First-principles data

harmonic transition-state theory on optB88-vdW//rev-vdW-DF2 gives the elementary step SiFI3* + * → SiFI2* + I* on Mo5Si3(110) with Si termination (remark: the same calculation in rev-vdW-DF2 missed its lab check on barriers) a log10 of the forward rate coefficient in s⁻¹ at 200 °C of 10.9, a log10 of the forward rate coefficient in s⁻¹ at 300 °C of 11.2, a log10 of the forward rate coefficient in s⁻¹ at 400 °C of 11.4, a log10 of the reverse rate constant in s⁻¹ at 300 °C, per site at unit coverages of -6.1 and a log10 γ at 300 °C, γ = reaction probability per gas-surface collision of 0.0.
harmonic transition-state theory on r2SCAN+rVV10//rev-vdW-DF2 gives the reaction Hf(CpH)(NH2)Cl2* → Hf(CpH)(NH2)Cl* + Cl* on Hf/N-terminated HfN(100) (remark: the same calculation in rev-vdW-DF2 missed its lab check on barriers) a log10 of the forward rate coefficient in s⁻¹ at 200 °C of 9.9, a log10 of the forward rate coefficient in s⁻¹ at 300 °C of 10.5, a log10 of the forward rate coefficient in s⁻¹ at 400 °C of 10.8 and a log10 of the reverse rate constant in s⁻¹ at 300 °C, per site at unit coverages of 8.9.
harmonic transition-state theory on r2SCAN+rVV10//rev-vdW-DF2 predicts that the surface reaction AlH$_{3}$Cl* → AlH$_{2}$Cl* + H* over θ-CuAl$_{2}$(101) (Al/Cu termination) (remark: the same calculation in rev-vdW-DF2 missed its lab check on barriers) has a log10 of the forward rate coefficient in s⁻¹ at 200 °C of 10.4, a log10 of the forward rate coefficient in s⁻¹ at 300 °C of 10.8, a log10 of the forward rate coefficient in s⁻¹ at 400 °C of 11.2 and a log10 of the reverse rate constant in s⁻¹ at 300 °C, per site at unit coverages of 6.6.
harmonic transition-state theory on RPBE//rev-vdW-DF2 gives CH$_{3}$CH$_{2}$I* → CH$_{2}$CH$_{2}$I* + H* on Rh(111) already carrying 3.0 × 10¹⁴ CH$_{2}$CHCH$_{2}$/cm² (simulation cell of 1.01 nm² in the surface plane) (remark: the reactant is unbound in this method, so this means little) a log10 of the forward rate coefficient in s⁻¹ at 200 °C of -4.6, a log10 of the forward rate coefficient in s⁻¹ at 300 °C of -1.8 and a log10 of the forward rate coefficient in s⁻¹ at 400 °C of 0.2.
harmonic transition-state theory on rev-vdW-DF2 predicts that the reaction NiCp(NO)* → Ni(Cp)* + NO* on Ni-terminated δ-Ni2Si(100) (axes b < a < c) precovered with 13.4 Si per nm² (simulation cell of 1.05 nm² in the surface plane) (remark: this method missed its lab check on clean surfaces' barriers; an adsorbed state may be short-lived; may be too fast, as any rise to the separated fragments isn't counted) has a log10 of the forward rate coefficient in s⁻¹ at 200 °C of 6.3, a log10 of the forward rate coefficient in s⁻¹ at 300 °C of 7.5 and a log10 of the forward rate coefficient in s⁻¹ at 400 °C of 8.3.
harmonic transition-state theory on rev-vdW-DF2 gives Ir(CH$_{2}$CHCH$_{2}$)(CO)$_{3}$(ads) → Ir(CO)$_{3}$(ads) + CH$_{2}$CHCH$_{2}$(ads) on O-covered Ir(211), initial O coverage 7.7 atoms nm⁻² (simulation cell of 1.82 nm² in the surface plane) (remark: this method missed its lab check on clean surfaces' barriers; an adsorbed state may be short-lived; it may split as it lands; the barrier may be too high, as the path starts above the reactants' lowest state; a lower path may have been missed; may be too fast, as any rise to the separated fragments isn't counted) a log10 of the forward rate coefficient in s⁻¹ at 200 °C of 2.8, a log10 of the forward rate coefficient in s⁻¹ at 300 °C of 4.5 and a log10 of the forward rate coefficient in s⁻¹ at 400 °C of 5.7.
harmonic transition-state theory on optB88-vdW//rev-vdW-DF2 gives Ru(CO)$_{4}$* + O* → Ru(CO)$_{3}$* + CO$_{2}$* on Ru(0001) (5.0 O/nm² precoverage) (simulation cell of 1.59 nm² in the surface plane) (remark: the same calculation in rev-vdW-DF2 missed its lab check on clean surfaces' barriers; a ligand is bound by another atom than usual; the barrier may be too low, as DFT didn't follow the whole path; DFT didn't follow the whole path; may be too fast, as any rise to the separated fragments isn't counted) a log10 of the forward rate constant in s⁻¹ at 200 °C, per site at unit coverages of -3.7, a log10 of the forward rate constant in s⁻¹ at 300 °C, per site at unit coverages of -0.6 and a log10 of the forward rate constant in s⁻¹ at 400 °C, per site at unit coverages of 1.6.
harmonic transition-state theory on rev-vdW-DF2 predicts that SiHCl$_{3}$* scission to SiCl$_{3}$* + H* on Si-terminated PtSi (011) (axis convention b < a < c) precovered by 5.1 F nm⁻² (simulation cell of 1.58 nm² in the surface plane) (remark: this method missed its lab check on clean surfaces' barriers; may be too fast, as any rise to the separated fragments isn't counted) has a log10 of the forward rate coefficient in s⁻¹ at 200 °C of 3.6, a log10 of the forward rate coefficient in s⁻¹ at 300 °C of 5.0, a log10 of the forward rate coefficient in s⁻¹ at 400 °C of 6.0 and a log10 of the probability of reaction per impinging gas molecule at 300 °C, provided the layer does not block it of -8.5.